Calculated properties

V-phase Sc₂AlSi₂ (pair: Al Si) was studied in PET-MAD scaled to r2SCAN, in a cluster expansion on structures that the potential relaxed and DFT didn't, where its fractional antisite occupancy at 1000 K from a cluster expansion fitted to a machine-learning interatomic potential and scaled to DFT equals 0.0 % and its E_ord (MLIP-CE, scaled to DFT) equals 176 meV atom⁻¹. Within PET-MAD, in a cluster expansion on structures that the potential relaxed and DFT didn't, SnGe9 in P21 (pair: Ge Sn) (remark: not scaled to DFT) is found to have a fractional antisite occupancy at 1000 K from a cluster expansion fitted to a machine-learning interatomic potential and scaled to DFT of 90 % and an E_ord (MLIP-CE, scaled to DFT) of 3 meV atom⁻¹.